According to r2SCAN+rVV10, a free-standing (101) film of 8 cation layers cut from polar orthorhombic (Pca21) HfO2 (polar axis c, at +1.5% biaxial strain, bare) (remark: not checked against measurements) has an in-plane stress along the cell's 5.09 Å edge (of the equally strained bulk crystal, positive if tensile) of 6.54 GPa, an in-plane stress perpendicular to the cell's 5.09 Å edge (of the equally strained bulk crystal, positive if tensile) of 5.15 GPa and an in-plane shear stress magnitude along the cell's 5.09 Å edge (of the equally strained bulk crystal) of 0.05 GPa.